Calculations on Pd$_{Y}$ in YAl$_{3}$N$_{4}$ (Cm, #8) (ordered phase of the alloy) with DFT (r2SCAN) (remark: this charge state isn't settled) yield a nearest-neighbour distance d$_{NN}$ of Pd (neighbour: N), charge +1 of 1.99 angstrom, a distance of the Pd atom from the lattice site, charge +1 of 0.11 angstrom, a nearest-neighbour distance d$_{NN}$ of Pd (neighbour: N), charge 0 of 2.06 angstrom and a distance of the Pd atom from the lattice site, charge 0 of 0.07 angstrom.

Calculations on the reaction O-SiH2(NEt2)* + H2O + H2O → O-SiH2(OH)* + HNEt2 + H2O (co-reactant's ligand exchange; following O-H* + SiH2(NEt2)2 → O-SiH2(NEt2)* + HNEt2; the grafted Si is bonded to one O of the surface) on alpha-cristobalite SiO$_{2}$ (101) surface, single silanol coverage 4.9 /nm² (cell cross-section 1.63 nm² parallel to the surface) with RPBE//r2SCAN+rVV10 (remark: r2SCAN+rVV10 missed its lab check on barriers; a higher saddle may lie on the way) yield a ΔE‡_rev, largest rise from a minimum to a saddle of 1.29 eV.

With LAK with a full core hole on r2SCAN geometries, we obtain for an O atom (neighbours Ga at 1.83 Å (which has 4 O), Ga at 1.84 Å (5 O), Ga at 2.02 Å (5 O)) in amorphous In-Ga-O with In:Ga = 1:5 (undefected host, quenched structure no. 4, broadening width 1 eV, energies corrected to reproduce the experimental peak in ZnO) (remark: such values missed their lab check; a learned potential made the glass) a rising-edge energy at 0.25 Mb in the O K-edge absorption spectrum of 532.17 eV, a centroid energy of the O K-edge absorption spectrum between 528 and 548 eV of 538.97 eV, an O K-edge XAS peak position (1st of 3 peaks) of 533.8 eV, an O K-edge photoabsorption peak location (no. 2 of 3) of 539.1 eV and an O K-edge absorption peak energy (3rd of 3 peaks) of 544.7 eV.

Calculations on the reaction O-H* + AlCl3 → O-AlCl2* + HCl (first ligand exchange) on m-HfO$_{2}$(001) surface hydroxylated with 7.6 bridge-bonded OH per nm² (cell cross-section 1.06 nm² parallel to the surface) with transition-state theory on HSE06-D3(BJ)//r2SCAN+rVV10 (remark: r2SCAN+rVV10 missed its lab check on barriers) yield a log₁₀ of the first-order rate constant for reaction from the adsorbed state, in s⁻¹, at 100 °C of 0.7, a log₁₀ of the first-order rate constant for reaction from the adsorbed state, in s⁻¹, at 200 °C of 3.2, a log₁₀ of the first-order rate constant for reaction from the adsorbed state, in s⁻¹, at 300 °C of 4.9 and a log₁₀ of the first-order rate constant for reaction from the adsorbed state, in s⁻¹, at 400 °C of 6.0.